First-principles data

Formula & Case & Method & Remark & Initial-state Zn 1s binding-energy shift (relative to its element's mean in the defect-free film) [eV] & Initial-state Zn 1s binding-energy shift (relative to the same atom without the defect) [eV] \\
\hline
a-InGaZnO (In:Ga:Zn = 5:1:6) & Zn atom (neighbours O at 1.94, 1.98 and 2.01 Å; H at 1.71 Å; nearest metal Zn at 3.01 Å; 1.71 Å from the defect) at an O vacancy holding two H (charge +2; as one H on metal and a hydroxyl; the missing O was bonded to 4 Zn; nearest metals Zn at 1.9 Å, Zn at 1.9 Å, Zn at 2.0 Å, Zn at 2.0 Å and Ga at 3.6 Å) & DFT-r2SCAN & not checked against measurements; a learned potential made the glass; without the cell's charged background, about 0.2 eV higher per unit of positive charge; with the core hole its sign may differ & 0.77 & 0.94 \\
amorphous ternary oxide containing gallium and zinc in a mole ratio of 1 to 2 & Zn atom (bonded to 5 O; 3.95 Å from the defect) at interstitial H (charge +1; as a hydroxyl; nearest metals Zn at 2.2 Å, Ga at 2.5 Å, Zn at 2.5 Å, Zn at 2.9 Å and Ga at 3.0 Å) & DFT-r2SCAN & not checked against measurements; a learned potential made the glass; without the cell's charged background, about 0.2 eV higher per unit of positive charge; with the core hole its sign may differ & -0.15 & 0.01 \\
amorphous In-Ga-Zn oxide (In:Ga:Zn = 2:3:1) & Zn atom (bonded to 4 O; 3.23 Å from the defect) at interstitial H (charge +1; as a hydroxyl; nearest metals Ga at 2.3 Å, Zn at 2.5 Å, In at 2.6 Å, Ga at 3.0 Å and In at 3.2 Å) & DFT-r2SCAN & not checked against measurements; a learned potential made the glass; without the cell's charged background, about 0.2 eV higher per unit of positive charge; with the core hole its sign may differ & 0.07 & 0.06 \\
amorphous ternary oxide containing indium and zinc in a mole ratio of 1 to 5 & Zn atom (bonded to 4 O; 3.25 Å from the defect) at interstitial H (charge -1; as H on metal; nearest metals Zn at 1.6 Å, Zn at 1.8 Å, Zn at 2.2 Å, Zn at 3.3 Å and Zn at 3.3 Å) & DFT-r2SCAN & not checked against measurements; a learned potential made the glass; usually not the lowest form at this charge; includes a lasting rearrangement of the glass; without the cell's charged background, about 0.2 eV higher per unit of positive charge; with the core hole its sign may differ & -0.26 & -0.14 \\
amorphous ternary oxide containing gallium and zinc in a mole ratio of 1 to 5 & Zn atom (bonded to 4 O; to 5 O without the defect; 2.40 Å from the defect) at an O vacancy (charge 0; the missing O was bonded to 5 Zn; nearest metals Zn at 1.9 Å, Zn at 2.0 Å, Zn at 2.1 Å, Zn at 2.4 Å and Zn at 2.6 Å) & DFT-r2SCAN & not checked against measurements; a learned potential made the glass; with the core hole its sign may differ & 0.10 & 0.38 \\
a-InGaZnO (In:Ga:Zn = 1:3:6) & Zn atom (bonded to 4 O; to 5 O without the defect; 2.85 Å from the defect) at an O vacancy (charge +2; the missing O was bonded to 1 Ga and 3 Zn; nearest metals Zn at 1.7 Å, Ga at 2.3 Å, Ga at 2.6 Å, Zn at 2.8 Å and Zn at 2.8 Å) & DFT-r2SCAN & not checked against measurements; a learned potential made the glass; includes a lasting rearrangement of the glass; without the cell's charged background, about 0.2 eV higher per unit of positive charge; with the core hole its sign may differ & 0.21 & -0.07 \\
amorphous ternary oxide containing indium and zinc in a mole ratio of 1 to 2 & Zn atom (bonded to 5 O; to 4 O without the defect; 2.68 Å from the defect) at an O vacancy (charge +2; the missing O was bonded to 2 In and 2 Zn; nearest metals Zn at 2.2 Å, In at 2.5 Å, In at 2.6 Å, Zn at 2.7 Å and Zn at 3.1 Å) & DFT-r2SCAN & not checked against measurements; a learned potential made the glass; without the cell's charged background, about 0.2 eV higher per unit of positive charge; with the core hole its sign may differ & 0.04 & 0.34 \\
amorphous InGaZnO4 of low density (4.75 g/cm³) & Zn atom (bonded to 4 O; 3.68 Å from the defect) at an O vacancy (charge +2; the missing O was bonded to 2 Ga and 2 Zn; nearest metals Ga at 1.7 Å, Zn at 2.1 Å, Ga at 2.5 Å, Zn at 2.7 Å and Ga at 3.1 Å) & DFT-r2SCAN & not checked against measurements; a learned potential made the glass; includes a lasting rearrangement of the glass; without the cell's charged background, about 0.2 eV higher per unit of positive charge; with the core hole its sign may differ & 0.56 & 0.60 \\
amorphous In-Zn oxide (In:Zn = 1:3) & Zn atom (bonded to 4 O; 3.85 Å from the defect) at an O vacancy (charge 0; the missing O was bonded to 2 In and 1 Zn; nearest metals In at 2.0 Å, In at 2.1 Å, Zn at 2.6 Å, Zn at 2.8 Å and Zn at 3.4 Å) & DFT-r2SCAN & not checked against measurements; a learned potential made the glass; it may ionize in a larger cell; with the core hole its sign may differ & -0.14 & 0.01 \\
a-InGaZnO (In:Ga:Zn = 1:3:2) & Zn atom (bonded to 5 O; 2.17 Å from the defect) at an O vacancy (charge +2; the missing O was bonded to 2 Ga and 1 Zn; nearest metals Ga at 2.0 Å, Zn at 2.2 Å, Ga at 2.2 Å, Ga at 2.9 Å and Ga at 2.9 Å) & DFT-r2SCAN & not checked against measurements; a learned potential made the glass; without the cell's charged background, about 0.2 eV higher per unit of positive charge; with the core hole its sign may differ & 0.47 & 0.68 \\
a-InGaZnO (In:Ga:Zn = 3:1:2) & Zn atom (bonded to 4 O; 3.72 Å from the defect) at interstitial H (charge +1; as a hydroxyl; nearest metals Zn at 2.5 Å, In at 2.5 Å, In at 2.8 Å, In at 2.9 Å and Ga at 2.9 Å) & DFT-r2SCAN & not checked against measurements; a learned potential made the glass; without the cell's charged background, about 0.2 eV higher per unit of positive charge; with the core hole its sign may differ & 0.19 & 0.04 \\
amorphous In-Ga-Zn oxide (In:Ga:Zn = 1:1:4) & Zn atom (bonded to 5 O; to 4 O without the defect; 2.49 Å from the defect) at interstitial H (charge -1; as a hydroxyl; nearest metals Zn at 2.3 Å, Zn at 2.5 Å, Zn at 2.5 Å, Zn at 2.6 Å and Ga at 2.9 Å) & DFT-r2SCAN & not checked against measurements; a learned potential made the glass; it may ionize in a larger cell; metals trap two of the electrons, and in HSE06 such forms are almost never as stable as charge +1; includes a lasting rearrangement of the glass; without the cell's charged background, about 0.2 eV higher per unit of positive charge; with the core hole its sign may differ & -0.06 & 0.05 \\
amorphous ternary oxide containing indium and zinc in a mole ratio of 1 to 1 & Zn atom (bonded to 4 O; 2.74 Å from the defect) at an O vacancy (charge +2; the missing O was bonded to 2 In and 2 Zn; nearest metals In at 2.4 Å, In at 2.7 Å, Zn at 2.7 Å, Zn at 2.7 Å and Zn at 2.7 Å) & DFT-r2SCAN & not checked against measurements; a learned potential made the glass; without the cell's charged background, about 0.2 eV higher per unit of positive charge; with the core hole its sign may differ & 0.14 & 0.03 \\
a-InGaZnO (In:Ga:Zn = 1:1:2) & Zn atom (bonded to 4 O; 2.99 Å from the defect) at interstitial H (charge -1; as a hydroxyl; nearest metals Zn at 2.2 Å, In at 2.4 Å, Zn at 2.4 Å, Zn at 2.7 Å and Zn at 3.0 Å) & DFT-r2SCAN & not checked against measurements; a learned potential made the glass; it may ionize in a larger cell; metals trap two of the electrons, and in HSE06 such forms are almost never as stable as charge +1; without the cell's charged background, about 0.2 eV higher per unit of positive charge; with the core hole its sign may differ & 0.30 & 0.10 \\
amorphous ternary oxide containing indium and zinc in a mole ratio of 2 to 1 & Zn atom (bonded to 4 O; 2.50 Å from the defect) at interstitial H (charge +1; as a hydroxyl; nearest metals Zn at 2.5 Å, In at 2.6 Å, In at 2.7 Å, In at 3.1 Å and Zn at 3.1 Å) & DFT-r2SCAN & not checked against measurements; a learned potential made the glass; includes a lasting rearrangement of the glass; without the cell's charged background, about 0.2 eV higher per unit of positive charge; with the core hole its sign may differ & -0.10 & -0.44 \\
a-InGaZnO (In:Ga:Zn = 1:2:1) & Zn atom (with a share of the trapped electrons; neighbours O at 1.91, 2.16 and 2.23 Å; nearest metal Ga at 2.35 Å; 2.37 Å from the defect) at interstitial H (charge -1; as a hydroxyl; nearest metals Ga at 2.2 Å, Zn at 2.4 Å, Zn at 2.5 Å, Ga at 2.5 Å and Zn at 2.6 Å) & DFT-r2SCAN & not checked against measurements; a learned potential made the glass; metals trap two of the electrons, and in HSE06 such forms are almost never as stable as charge +1; includes a lasting rearrangement of the glass; without the cell's charged background, about 0.2 eV higher per unit of positive charge; with the core hole its sign may differ & 0.28 & 0.19 \\